LAK ΔSCF on r2SCAN geometries run on amorphous In-Ga-Zn-O (In:Ga:Zn = 2:1:3), nearest metal to an H on metal at an O vacancy holding one H (charge -1; with two electrons trapped on metals) (remark: not checked against measurements; a learned potential made the glass; without the cell's charged background, about 0.2 eV higher per unit of positive charge; most sites may ionize in a larger cell; some sites aren't minima in HSE06; some sites include a lasting rearrangement of the glass; most sites are probably less stable than at charge +1) finished: ΔBE(In 3d) vs. the defect-free film's In mean, avg. of the 3 sites bonded to 4 O + 1 H = -0.05 eV, ΔBE(In 3d) vs. the defect-free film's In mean, avg. of the 5 sites bonded to 5 O + 1 H = -0.22 eV, site-averaged Zn 2p CLS (11 Zn sites, site BE minus mean Zn BE in the defect-free film) = 0.18 eV, lower end of the range of Zn 2p binding-energy shifts ΔEb at 11 Zn sites (zero at the Zn mean of the film without defects) = -0.18 eV, ΔBE(Zn 2p) relative to the Zn mean in the defect-free film (max of 11 Zn sites) = 0.61 eV, ΔBE(Zn 2p) vs. the defect-free film's Zn mean, avg. of the 8 sites bonded to 3 O + 1 H = 0.27 eV
HSE06-D3(BJ) on r2SCAN+rVV10 geometries run on MoS₂, 6 layers, stacking sequence AbA/BcB/CaC/AbA/CaC/AbA, site order: bottom to top, uppercase = anion (remark: not checked against measurements) finished: change in electrostatic potential from the bottom vacuum to the top vacuum = -153.0 mV, 2D polarization Pz (+z upward, normal to the layers) = -1.355 pC/m
HSE run on cubic ZnSe, Ag replacing Zn (Ag_Zn), lowest-energy configuration for each charge state (remark: not checked against measurements) finished: minimum principal component of the elastic dipole tensor for q = 0 (positive = expansive) = 0.2 eV, intermediate principal elastic dipole component, charge 0 (sign convention: positive = expansive) = 3.7 eV, maximum eigenvalue of the elastic dipole tensor Pij for q = 0 (positive = expansive) = 3.7 eV
PBEsol (partly with r2SCAN force constants) + T-matrix and Boltzmann transport run on zinc indium gallium oxide ZnInGaO₄ (space group #160), Gd replacing Ga (Gd_Ga), modeled as ordered, uncharged defects at 1E20/cm³ (remark: the same calculation in r2SCAN missed its lab check; the real, disordered material conducts heat much less well) finished: average phonon-defect scattering rate at 0.5 THz due to the mass difference only = 0.010 ns⁻¹, average phonon-defect scattering rate at 1 THz due to the mass difference only = 0.19 ns⁻¹, average phonon-defect scattering rate at 1.5 THz due to the mass difference only = 1.2 ns⁻¹, average phonon-defect scattering rate at 2 THz due to the mass difference only = 4.0 ns⁻¹, average phonon-defect scattering rate at 3 THz due to the mass difference only = 12 ns⁻¹, average phonon-defect scattering rate at 4 THz due to the mass difference only = 38 ns⁻¹
r²SCAN run on amorphous In-Zn oxide (In:Zn = 2:1), In atom (bonded to 4 O; to 5 O without the defect; 2.37 Å from the defect) at an O vacancy (charge +2; the missing O was bonded to 4 In and 1 Zn; nearest metals Zn at 2.3 Å, In at 2.4 Å, In at 2.4 Å, In at 2.5 Å and In at 2.8 Å) (remark: such values missed their lab check, which had only other elements; a learned potential made the glass; includes a lasting rearrangement of the glass; the sign means little, as η is near 1) finished: ¹¹⁵In quadrupolar coupling constant C_Q = 276 MHz, EFG asymmetry parameter η = 0.97
r²SCAN run on Si₃N₄ (space group #159), α-Si₃N₄ prototype, [11-20] shear on (0001), all other stresses held at zero (remark: the indices depend on the axes' setting, which may be turned 180° about c from the usual one) finished: min. optical phonon freq. (Γ point, 35% shear strain, imaginary if < 0) = 4.78 THz
r²SCAN run on ZrAl₃ intermetallic (space group #139), (110)-oriented surface, D023 structure, 17.0 Å slab, relaxed in the 1×1 cell, a cut that shares one atomic plane's atoms between the two sides, with Al outermost on both sides, for the Al atom 2.43 Å below the outermost atom (remark: r2SCAN probably overstates the clean faces' magnetism) finished: atomic displacement along the outward surface normal from the bulk-truncated position = 0.17 Å, in-plane displacement from the bulk position = 0.01 Å, net Bader charge = -0.37 e, d_min(Al-Al) = 2.805 Å
r²SCAN run on amorphous InGaO_x (In/Ga = 2/1), In atom (bonded to 6 O; 2.84 Å from the defect) at interstitial H (charge +1; as a hydroxyl; nearest metals Ga at 2.6 Å, In at 2.7 Å, In at 2.8 Å, In at 2.8 Å and Ga at 3.1 Å) (remark: such values missed their lab check, which had only other elements; a learned potential made the glass) finished: ¹¹⁵In quadrupolar coupling constant C_Q = 169 MHz, EFG asymmetry parameter η = 0.41
RPBE//rev-vdW-DF2 run on the reaction CoH(PF3)4* → Co(PF3)4* + H* on Co/Si-terminated CoSi(100) precovered with 5.1 CH3 per nm², 1.56 nm² cell (remark: the barrier may be too high, as the path starts above the reactants' lowest state; the clean surface's value is doubtful) finished: ΔEa,app (covered − clean), with gas-phase reference states = 1.20 eV
ωB97M-V//ωB97X-D3(BJ) run on gas-phase dissociation Ga(NH2)(NHtBu)2 → Ga(NH2)(NHtBu) + NHtBu (remark: not checked against measurements) finished: bond strength (BDE, 0 K) = 3.57 eV
HSE06 ΔSCF on r2SCAN geometries run on amorphous In-Ga-Zn oxide (In:Ga:Zn = 1:2:1), Zn atom (neighbours O at 1.97, 1.97, 2.03 and 2.07 Å; nearest metal Ga at 2.78 Å; 2.9 Å from the defect) at interstitial H (charge +1; as a hydroxyl; nearest metals Ga at 2.5 Å, Ga at 2.5 Å, Zn at 2.9 Å, In at 3.0 Å and In at 3.9 Å) (remark: not checked against measurements; a learned potential made the glass; without the cell's charged background, about 0.2 eV higher per unit of positive charge) finished: XPS chemical shift ΔEb of the Zn 2p level relative to its mean in the defect-free film = 0.41 eV
r2SCAN+rVV10 run on hydroxylated low-cristobalite SiO₂(101) with 4.9 non-geminal silanols per nm², etch step (*NH)(*O)2SiF + HF(g) + NH3(g) → (*O)2SiF2···*NH2 + NH3(g) (HF adding across the Si-N back bond, with NH3 as the proton's relay; NH in place of one of the site's O neighbours), surface unit cell of 1.63 nm² (remark: not checked against measurements; a proton is already shared or passed in the adsorbed state) finished: pre-reaction coadsorption energy of both molecules, negative when bound = -1.63 eV
r2SCAN on r2SCAN+rVV10 geometries run on surface-hydroxylated bixbyite-structured In₂O₃(111) bearing 3.4 bridge-bonded OH per nm², surface O atom (bonded to In, and to Si of the adsorbate; 0.6 Å above the adsorbate-free surface's top heavy atom) beside the adsorbed product of the step O-H* + SiH2(NEt2)2 → O-SiH2(NEt2)* + HNEt2, surface coverage 0.56 nm⁻² (remark: the product may have lower forms) finished: ground-state QTAIM charge of O = -1.51 e, Bader charge of O with the core hole (hole charge included) = -0.86 e
r2SCAN with a full core hole run on amorphous In-Ga-Zn-O (In:Ga:Zn = 10:1:1), O atom (neighbours In at 2.05 Å (which has 5 O), In at 2.07 Å (6 O), In at 2.12 Å (5 O)), melt-quench model no. 5, without defects, 1 eV smearing, energy calibration from the experimental ZnO peak position (remark: such values missed their lab check; a learned potential made the glass) finished: oxygen K-edge XAS onset (0.25 Mb cross-section threshold) = 531.66 eV, O K-edge absorption centroid position in the 528–548 eV window = 538.25 eV, position of the 1st of 2 absorption peaks at the O K edge = 533.5 eV, energy of the 2nd of 2 peaks in the O K-edge XANES = 539.8 eV
ωB97X-D3(BJ) run on transition state for the gas-phase protolysis reaction NbCl₅ + PH₃ → Nb(PH₂)Cl₄ + HCl, on the singlet potential energy surface finished: r(H–Cl) for the bond being formed = 1.48 Å, BO_Mayer(H–Cl) of the forming bond = 0.56
r2SCAN+rVV10 run on near-interface trivalent silicon (two Si back bonds, one O back bond), HfSiO₄ on Si(001), 0.7 Å into the Si from interface 1, the upper (001) face of Si against HfSiO4, total charge 0, reaction: Si-H + H′2 → Si-H′ + HH′ (remark: one path at one site in one model; the same calculation in HSE06 missed its lab check) finished: ETS − EIS = 2.14 eV
r²SCAN run on O vacancy plus H close to the interface between orthorhombic-phase Hf₀.₅Zr₀.₅O₂(100) and amorphous SiO₂, in o-Hf₀.₅Zr₀.₅O₂, 0.3 Å away from interface 2 (remark: one site in one model; the passivant doesn't stay bonded at the defect; a nearby site is lower; a lower state of another sort isn't counted; includes a wider rearrangement of the stack; its depth differs with its charge; the same calculation in HSE06 missed its lab check) finished: thermodynamic transition level (+3/+1) with respect to the valence band maximum of orthorhombic Hf₀.₅Zr₀.₅O₂ = 1.94 eV
HSE run on Ge replacing a dangling-bond Al atom whose three back-bonds go to N, near the Si₃N₄/Al₀.₂₅Ga₀.₇₅N interface on the polar faces of Al₀.₂₅Ga₀.₇₅N, 0.7 Å deep in Al₀.₂₅Ga₀.₇₅N, measured from interface 1, its cation face (0001) adjoining Si₃N₄ (remark: one site in one model) finished: total spin magnetic moment (q = -2) = 0.00 μB, nearest-neighbor distance of the Ge atom, to N, charge state -2 = 2.003 Å, intrinsic atomic orbital (IAO) partial charge of Ge in charge state -2 = 0.51 e
harmonic transition-state theory on r2SCAN+rVV10//rev-vdW-DF2 run on the reaction Pt(MeCp)(CH3)2* → Pt(MeCp)(CH3)* + CH3* on Si-terminated PtSi(011) (axes b < a < c) (remark: the same calculation in rev-vdW-DF2 missed its lab check on barriers) finished: log10 k_fwd (s⁻¹) at 200 °C = 6.7, log10 k_fwd (s⁻¹) at 300 °C = 7.8, log10 k_fwd (s⁻¹) at 400 °C = 8.5, base-10 logarithm of the per-site reverse rate constant in s⁻¹ at 300 °C and unit coverages = -4.2
HSE06 on r2SCAN geometries run on amorphous In-Zn oxide (In:Zn = 1:1), Zn atom (bonded to 4 O; 2.41 Å from the defect) at an O vacancy with one H 3.4 Å away (charge -1; as H on metal; the missing O was bonded to 3 In and 1 Zn; the metals nearest to the vacant site are Zn at 1.6 Å, In at 1.9 Å, In at 1.9 Å, In at 2.8 Å and In at 3.4 Å) (remark: such values missed their lab check; a learned potential made the glass; it may ionize in a larger cell; metals trap two of the electrons, and in HSE06 such forms are almost never as stable as charge +1) finished: C_Q(⁶⁷Zn) = -19.9 MHz
RPBE//rev-vdW-DF2 run on adsorbed CH₃CHNCH₃ on θ-CuAl₂(101) with mixed Al/Cu termination (remark: the same calculation in rev-vdW-DF2 missed its lab check) finished: adsorption energy E_ads (negative = bound) = -0.28 eV, formation energy w.r.t. CH₄(g) + NH₃(g) + H₂(g) = 3.53 eV
HSE06-D3//r2SCAN+rVV10 run on PH₃/zb-ZnS(110) (clean), undissociated, 0.82 molecules/nm² (remark: the same calculation in r2SCAN+rVV10 missed its lab check) finished: adsorption energy (negative if bound) = -0.88 eV
G0W0@ωB97X-D3(BJ)//ωB97X-D3(BJ) run on gaseous InCl2(OSiMe3), name: dichloro(trimethylsiloxo)indium (remark: not checked against measurements) finished: binding energy of occupied level 8 counted down from the HOMO, degenerate levels counted once = 14.1 eV, binding energy of occupied level 9 counted down from the HOMO, degenerate levels counted once = 14.6 eV, binding energy of occupied level 10 counted down from the HOMO, degenerate levels counted once = 15.0 eV, binding energy of occupied level 11 counted down from the HOMO, degenerate levels counted once = 16.5 eV, binding energy of occupied level 12 counted down from the HOMO, degenerate levels counted once = 22.2 eV, binding energy of occupied level 13 counted down from the HOMO, degenerate levels counted once = 23.0 eV
r2SCAN+rVV10//rev-vdW-DF2 run on the reaction SiH3CH3* → CH3* + SiH3* on Ni-terminated δ-Ni2Si(100) (axes b < a < c) precovered with 5.7 CO per nm², 1.05 nm² cell (remark: the same calculation in rev-vdW-DF2 missed its lab check on clean surfaces' barriers; the layer rearranges into a higher form than its reference, and a lower one may exist; only an estimate, as no saddle converged; the clean surface's value is doubtful) finished: ΔEa,app (covered − clean), with gas-phase reference states = 1.38 eV